DFT results

compound	space group	case	theory	remark	result
antipolar orthorhombic (Pbca) Hf0.5Zr0.5O2 with Y on 12.5% of the cation sites and Mo on 6.25% of the cation sites	-	stress-free, one quasi-random Hf13Zr13Y4Mo2O64 cell	DFT-LDA	not checked against measurements	energy referenced to the polar Pca21 structure -6.5 meV per formula unit
layered hexagonal (held flat) GaN with Li on 8.33% of the cation sites and Zr on 16.7% of the cation sites	-	stress-free, one quasi-random Ga36Zr8Li4N48 cell	r2SCAN+rVV10	-	V/N_cation 23.17 Å^3; axial ratio c/a 1.360
bare Al(111)	-	ordered monolayer of the phosphonic acid C18H39O3P (R-PO(OH)2 → RPO3* + H2, R = octadecyl), 4.84 molecules per nm², 1 per cell	r2SCAN+rVV10 on rev-vdW-DF2 geometries	not checked against measurements	work function of the bare surface 4.21 eV
reaction Ir(EtCp)(chd)* → Ir(chd)* + (EtCp)* on Ir(111) precovered with 7.4 O per nm²	-	1.61 nm² cell, chd: 1,3-cyclohexadiene	RPBE//rev-vdW-DF2	any barrier to entering the layer is left out; only an estimate, as no saddle converged	transition-state energy referenced to the vapor-phase reactant 1.91 eV
gas-phase abstraction Rh(MeCp)(chd) + Cl → Rh(cyclo[CH2CHCHCHCHCH])(MeCp) + HCl	-	chd: 1,3-cyclohexadiene	ωB97X-D3(BJ)	-	C–H bond distance (reacting bond, first reactant) 1.11 Å; MBO of the reacting C–H bond in reactant 1 0.94; q(Rh) (Hirshfeld, reactant 1) 0.33 e; reaction-centre C charge in the first reactant by Hirshfeld partitioning -0.08 e
bare Pt(111) surface	-	Cl atom (in Cl4Ta; bonded to Ta; one of 2 alike) of the adsorbed product of the step TaCl5 → TaCl4* + Cl*, coverage 0.94 per nm²	PBEsol ΔSCF on r2SCAN+rVV10 geometries	its lab check passed, but had no case like this; the program warned about the relaxation's electronic state; the product may have lower forms	BE(Cl 2p3/2) relative to the Fermi edge with single-line experimental calibration 198.05 eV
SiC	P63mc	wurtzite structure, in tension along [10-10], other stresses relaxed	DFT (r2SCAN)	-	true stress at 1% elongation 5.04 GPa; true stress at 2.5% elongation 12.4 GPa; true stress at 5% elongation 23.7 GPa; true stress at 7.5% elongation 33.7 GPa; true stress at 10% elongation 42.2 GPa; true stress at 12.5% elongation 49.0 GPa
baddeleyite-type HfO2	-	vacancy–Lu complex (V(O)–Lu(Hf)), charge 0, spin 1/2, on the O site with 3 Hf at a mean 2.08 Å, about C1 symmetry, nucleus: O with 3 Hf at 2.04 to 2.17 Å, 3.73 Å from the atom with the most spin	hybrid DFT (HSE06)	-	local p-channel spin population (PAW-sphere projection) 0.006 electrons
bare Co(0001)	-	C atom (in CO; bonded to O, and to Co of the surface; one of 2 alike) of the adsorbed product of the step Co(C5H5)(CO)* → Co(C5H5)* + CO* (earlier: CoCp(CO)2 dissociates at its bond to CO), coverage 1.19 per nm²	PBEsol ΔSCF on r2SCAN+rVV10 geometries	not checked against measurements; the product may have lower forms	C 1s binding energy plus the adsorbate-free surface's work function, minus the 1s binding energy of C bonded to O and Co in gas-phase CoCp(CO)2 -1.95 eV
bond-breaking step CH3CH(CH3)OH* → CH3CH(CH3)O* + H* on iodine-precovered molybdenum (110), 5.3 I nm⁻²	-	1.12 nm² cell	RPBE//rev-vdW-DF2	-	ΔE_TS relative to the clean surface (gas-phase reference for both) 0.80 eV
Si(100)-(2×1), with one H on each dimer atom	-	band of the skeletal bend at CH bonded to two C and Si (mixed with the skeletal bend at CH bonded to two C; the higher in wavenumber of 2 such; one mode per cell) at the reacting site after the step Si-H* + CoCp2 → Si-C5H5* + CoH(C5H5), 1.2 nm² cell	r2SCAN+rVV10	not checked against measurements; the product may have lower forms	per-cell infrared absorption intensity for light polarized normal to the surface 0.2 km/mol
•Si≡O3 defect near the interface of SiO2 on Si-strained Si0.75Ge0.25(001)	-	3.6 Å into the amorphous SiO2 from interface 2, total charge 0, reaction: Si-H + NH3 → Si-NH2 + H2	HISS	one path at one site in one model; an end point may not be fully relaxed; the reactants have a lower arrangement; not checked against measurements	activation energy of the forward reaction 1.57 eV